First-principles data

TiCuGa [P-62m] | PET-OMat-S (machine-learned potential) | bulk elastic modulus 123 GPa
Y3VO7 [C2221], neutral Y vacancy (6-fold site), 44-atom cell | r²SCAN | net magnetic moment of the simulation cell (spin only) 3 μ_B | largest atomic spin magnetic moment 0.688 μ_B
L12 VRh3 | HISS | density of states within about 0.4 eV of the Fermi energy 0.373 states/eV per atom
Cs2ScAgF6 (110) [Fm-3m], 6.3 Å slab | HSE06 | average nearest-neighbour interatomic distance 2.228 Å | film thickness t from the outermost nuclear positions 5.443 Å | separation of the closest pair of atoms 1.947 Å
NbW3Mo2 (110) [Imma], 4.0 Å slab | HSE06 | E_vac − EF 4.2 eV
ZrFeCo4 [F-43m], Pt_Fe, sublattice concentration 1/4 | r²SCAN | density of states within about 0.4 eV of the Fermi energy 0.953 states/eV per atom | spin polarization around the Fermi energy -57.86 % | net magnetic moment of the simulation cell (spin only) 32.79 μ_B | largest atomic spin magnetic moment 3.150 μ_B
MgPb4Se5 (110) [C2/m], 12.0 Å slab | HSEsol | electron affinity χ 3.4 eV
Rh2Pd7 (10-10) [P-31m], 12.3 Å slab | r²SCAN | γ_surf 2.0 J/m²
Ti3NbN4 [Pm-3m], vanadium at the Nb position, sublattice concentration 1/4 | r²SCAN-L | density of states within about 0.4 eV of the Fermi energy 0.491 states/eV per atom
MnFe4Co2Ni [I4/mmm], neutral V_Mn, 32-atom simulation cell, with respect to the elemental phases | PBEsol | energy of formation 1.3 eV
WIr3 [Pm-3m], Ta substituting for W, 1 in 8 | vdW-DF2 (remark: doubtful: it includes the strain energy of another functional's geometry) | substitution energy -1.8 eV
UPS (100) [P4/nmm], 9.3 Å slab | PBEsol+SOC (remark: doubtful) | net spin moment 0.5 μB/atom